- GaIn (Pm-3m), neutral point defect In(Ga), 32-atom simulation cell, Ga-rich chemical potentials: PBEsol formation enthalpy -0.12 eV
- (110) 3C-CSi surface, H-passivated thin film, t = 9.2 Å: optB88-vdW valence band maximum below the vacuum level 5.33 eV
- Bi2Se3, sheet: PBEsol valence band maximum below the vacuum level 5.94 eV
- CoCuO4Ti (Imma), neutral point defect Vac(Ti), cell size N_atoms = 28: PBEsol average outward displacement of the defect's nearest neighbors 0.152 Å, maximum host-atom displacement Δr_max 0.253 Å
- (11-20) Ag2AsPbSr2 surface (P-6m2), thickness t = 7.1 Å: PBE+D3(BJ) surface formation energy 0.95 J m⁻²
- O2Si (P6_322), point defect Ge(Si), site fraction 1/12: PBEsol cell length a 5.061 Å, lattice parameter c 8.644 Å, average distance from the dopant site to its 4 nearest neighbors 1.732 Å, lattice volume change on a per-atom basis 0.543 %
- Sb2SeTe2, neutral Sb vacancy (next to 3 Se and 3 Te) in a sheet, 35-atom cell, from the pure elements: SevenNet-l3i5 (machine-learned potential) formation enthalpy 0.90 eV
- (110) β1-NiZn surface, thickness t = 5.7 Å: RPBE (remark: doubtful: it includes the strain energy of another functional's geometry) surface formation energy 1.29 J m⁻²
- LiAg2 (P-3m1), (0001) surface, 6.9 Å film: PBE density of states within about 0.2 eV of the Fermi energy 0.318 states/eV per atom
- AlGa2In2Sb5 (Cm), point defect Hg(In) (site 2 of 2), site fraction 1/6: PBE cell length a 15.00 Å, lattice parameter b 4.497 Å, lattice parameter c 11.03 Å, average distance from the dopant site to its 4 nearest neighbors 2.817 Å, lattice volume change on a per-atom basis -0.386 %
- CsO6Os2 (I4_1/amd): PBE density of states within about 0.4 eV of the Fermi energy 0.589 states/eV per atom
- As4HfIr3Rh3 (Amm2): r2SCAN (remark: doubtful: it includes the strain energy of another functional's geometry) ΔEf -0.43 eV atom⁻¹